{"compound": "InGa3Al2N6", "space_group": "C222", "system": "Mg substituting for Al, 1 in 4", "method": "HSE06", "calculated widest gap near the Fermi level [eV]": 2.820, "calculated gap between filled and empty levels [eV]": 0.000}
{"compound": "AgSbSe3", "space_group": "C2/m", "system": "(100) surface, 20.4 Å film", "method": "r²SCAN", "mean distance to the nearest neighbour [Å]": 2.625, "distance between the film's outermost nuclei [Å]": 18.86, "shortest distance between two atoms [Å]": 2.306}
{"compound": "trigonal K3NaP2O6F2", "space_group": "P-3m1", "system": "neutral Na-on-K antisite defect (6-fold site), 42-atom simulation cell, with respect to the elemental phases", "method": "PBEsol", "formation energy [eV]": 0.53}
{"compound": "trigonal CaRu2O6", "space_group": "P-31m", "system": "(11-20) face, d_slab = 5.2 Å", "method": "PBEsol", "ionization potential [eV]": 4.67}
{"compound": "trigonal InBSb2", "space_group": "P3m1", "system": "(11-20) face, d_slab = 6.1 Å", "method": "r²SCAN", "ionization potential [eV]": 4.04}
{"compound": "Pt7Al", "space_group": "Fm-3m", "system": "Ge substituting for Al, 1 in 4", "method": "r²SCAN", "substitution energy [eV]": 1.65}
{"compound": "CoPdNi2", "space_group": "P4/mmm", "system": "Zn substituting for Co, 1 in 8", "method": "r²SCAN", "density of states within about 0.4 eV of the Fermi level [states/eV per atom]": 1.009, "spin polarisation near the Fermi level [%]": -66.91, "net spin moment of the cell [μB]": 26.44, "largest spin moment on one atom [μB]": 2.074}
{"compound": "orthorhombic Sn4Zn4Te5Se3", "space_group": "Cmm2", "method": "vdW-DF3-opt2", "density of states within about 0.4 eV of the Fermi level [states/eV per atom]": 0.132}
{"compound": "hexagonal NbSe2", "space_group": "P63/mmc", "system": "Ge-for-Se substitution (site 2 of 2), 1 in every 32 substituted", "method": "rVV10", "remark": "doubtful", "substitution energy [eV]": 2.33}
{"compound": "WMo2Ge4Si2", "space_group": "Fmm2", "method": "r2SCAN+SOC", "density of states within about 0.2 eV of the Fermi level [states/eV per atom]": 0.112}
{"compound": "triclinic CaMgHg2As2", "space_group": "P1", "method": "HISS+SOC", "calculated band gap [eV]": 0.37}
{"compound": "Li2MnSiO4", "space_group": "Pmn21", "method": "HSE06", "calculated widest gap near the Fermi level [eV]": 4.387, "calculated gap between filled and empty levels [eV]": 4.387, "largest spin moment on one atom [μB]": 4.538}
{"compound": "SrAuP", "space_group": "Cmc21", "system": "(100) surface, 12.0 Å film", "method": "HSE12s", "calculated smallest direct gap [eV]": 0.994}
{"compound": "orthorhombic GeS2", "space_group": "Fdd2", "method": "LDA", "calculated widest gap near the Fermi level [eV]": 2.171, "calculated gap between filled and empty levels [eV]": 2.171, "experiment": "GeS2 (phase not stated): band gap 3.4 eV"}
{"compound": "tetragonal AgNi2VS4", "space_group": "P-42m", "system": "Sn-for-vanadium substitution, 1 in every 4 substituted", "method": "r²SCAN", "lattice constant a [Å]": 5.399, "lattice constant c [Å]": 5.888, "mean distance from the doped site to its 4 nearest neighbours [Å]": 2.391, "change in volume per atom [%]": 3.755}
{"compound": "triclinic In6GaPAs6", "space_group": "P1", "system": "neutral In vacancy (site 4 of 6), 42-atom simulation cell, with respect to the elemental phases", "method": "PET-OMat-S (machine-learned potential)", "formation energy [eV]": 3.25}
{"compound": "monoclinic CoNi7Si2Ge2", "space_group": "Pm", "system": "Fe-for-Ni substitution (next to 1 Co, 1 Ge, 7 Ni and 4 Si), 1 in every 14 substituted", "method": "r²SCAN", "density of states within about 0.4 eV of the Fermi level [states/eV per atom]": 0.543}
{"compound": "V6PdSb", "space_group": "Pm-3", "system": "Au substituting for Pd, 1 in 4", "method": "r²SCAN", "density of states within about 0.4 eV of the Fermi level [states/eV per atom]": 1.031, "spin polarisation near the Fermi level [%]": -4.69, "net spin moment of the cell [μB]": 12.7, "largest spin moment on one atom [μB]": 0.468}
{"compound": "Pt5Zn4Ga", "space_group": "P4/mmm", "system": "(101) surface, 11.2 Å film", "method": "PBEsol", "mean distance to the nearest neighbour [Å]": 2.568, "distance between the film's outermost nuclei [Å]": 10.94, "shortest distance between two atoms [Å]": 2.454}
{"compound": "Sr2MgAu3Al4", "space_group": "P-4m2", "system": "neutral Sr interstitial, 30-atom cell, from the pure elements", "method": "r²SCAN", "formation energy [eV]": 2.73}
{"compound": "monoclinic In2AlF6", "space_group": "C2/m", "system": "(010) face, d_slab = 3.6 Å", "method": "SG4", "calculated band gap [eV]": 0.00}
{"compound": "orthorhombic LaUW2B8", "space_group": "Amm2", "method": "AM05", "remark": "doubtful: it includes the strain energy of another functional's geometry", "energy of mixing from UWB4 and LaWB4 in the Cmmm structure [meV/atom]": 21.30}
{"compound": "Pt4S3Te5", "space_group": "P3m1", "system": "neutral Pt vacancy (site 4 of 4), 36-atom cell, from the pure elements", "method": "r2SCAN+D3(BJ)", "formation energy [eV]": 3.14}
{"compound": "WSnTe4", "space_group": "P1", "method": "rVV10", "volume [Å³ per atom]": 30.5}
{"compound": "ReTe2", "system": "neutral Te vacancy (site 2 of 4) in a sheet, 36-atom cell, Te-rich", "method": "LDA", "remark": "doubtful: it includes the strain energy of another functional's geometry", "formation energy [eV]": 3.28}
{"compound": "trigonal In4Sn4BiSb3", "space_group": "P3m1", "method": "HSE06", "density of states within about 0.4 eV of the Fermi level [states/eV per atom]": 0.334}
{"compound": "Fe3Co4", "system": "slab cut parallel to the (001) plane, slab thickness ca. 10 Å, Miller indices {100} referred to the underlying cubic lattice", "method": "HISS", "density of states within about 0.2 eV of the Fermi level [states/eV per atom]": 0.315, "spin polarisation near the Fermi level [%]": -34.69, "largest spin moment on one atom [μB]": 3.248}
{"compound": "cubic LiO2", "space_group": "Pa-3", "system": "(001) face, d_slab = 12.0 Å", "method": "HSE06", "work function [eV]": 6.08}
{"compound": "trigonal Ag2RhBr6", "space_group": "P-31m", "method": "PBEsol", "remark": "doubtful: it includes the strain energy of another functional's geometry", "formation energy [eV per atom]": -0.48}
{"compound": "orthorhombic V3Cu", "space_group": "Cmmm", "system": "(010) face, d_slab = 7.8 Å", "method": "r²SCAN", "density of states within about 0.2 eV of the Fermi level [states/eV per atom]": 1.010}
{"compound": "ScAu2Al", "space_group": "Fm-3m", "method": "mBEEF", "density of states within about 0.4 eV of the Fermi level [states/eV per atom]": 0.389}
{"compound": "tetragonal LaSc2Ga2", "space_group": "I4/mmm", "system": "(100) face, d_slab = 8.8 Å", "method": "PBEsol", "surface energy [J/m²]": 1.30}